With RPBE, we obtain for methyl alcohol adsorbed on an uncovered tungsten (110) surface (coverage 0.88 per nm², intact) a shortest bond from adsorbate O to surface W of 2.33 Å.

Calculations on tricarbonyl(2,3-dimethylbutadiene)ruthenium adsorbed on bare monoclinic WO3(001) (coverage 0.92 per nm², intact) with r2SCAN+rVV10 yield a shortest bond from adsorbate O to surface W of 2.55 Å, a largest change in Ru–C bond distance upon adsorption of 0.032 Å and a largest change in C–O bond distance upon adsorption of 0.015 Å.